## amorphous In-Ga oxide (In:Ga = 3:1), In atom (bonded to 6 O; 2.18 Å from the defect) at an O vacancy (charge +2; the missing O was bonded to 3 In; nearest metals In at 2.2 Å, In at 2.3 Å, In at 2.3 Å, In at 3.6 Å and In at 3.6 Å)
r²SCAN results
remark: not checked against measurements; a learned potential made the glass; without the cell's charged background, about 0.2 eV higher per unit of positive charge; with the core hole its sign may differ
initial-state contribution to the In 1s binding energy shift from the average over In atoms in the defect-free film: 0.29 eV
initial-state In 1s core-level binding energy shift relative to the same atom in the defect-free structure: 0.46 eV

## an isolated pair of neutral He and Re atoms, lowest electronic state found, relative to the separate atoms
scalar-relativistic LDA results
remark: not checked against measurements; lacks spin-orbit coupling, which matters here
interatomic potential energy U(r) at r = 3.25 Å: -0.003 eV